crystal & symmetry & case & method & remark & result \\
\hline
Gd3AsO7 & C2221 & - & PBEsol & - & ρ 7.787 g/cm³; average distance from each atom to its closest neighbor 2.027 Å; a-axis lattice constant 7.342 Å; lattice parameter b 10.40 Å; lattice constant c 7.360 Å; mean As-site bond distance (CN = 6) 1.878 Å \\
CrB-type zirconium monosilicide & - & +0.75% [100] uniaxial strain & PBEsol & - & electronic density of states near the Fermi level (within about 0.2 eV) 0.268 states/eV per atom; ⟨v_F⟩ 4.863 10⁵ m/s; E(ε) − E(0) 0.462 meV per atom; uniaxial stress (tension positive) 1.262 GPa \\
Y6As5S & C2/m & (001) plane strained biaxially by +1% & SCAN+rVV10 & - & electronic density of states near the Fermi level (within about 0.4 eV) 0.164 states/eV per atom \\
InPO4 & P6222 & - & HSE06 & - & effective mass of electrons 0.50 m0 \\
Sn2PtSe6 & C2/m & +2% biaxial strain in the (001) plane, other dimensions held & r2SCAN+rVV10 & - & E(ε) − E(0) 5.762 meV per atom; mean in-plane normal stress in the tension-positive convention 1.839 GPa \\
K4NaLiB2P4 & Cm & - & SCAN & doubtful & effective mass of electrons 0.97 m0 \\
CaInF6 & Fm-3m & (001) plane strained biaxially by +3% & PBEsol & - & theoretical VBM–CBM gap 0.00 eV \\
ZnO2 & I41/amd & - & PET-OMAD-S (machine-learned potential) & - & ΔE (vs. Pa-3 phase) 569.1 meV per atom \\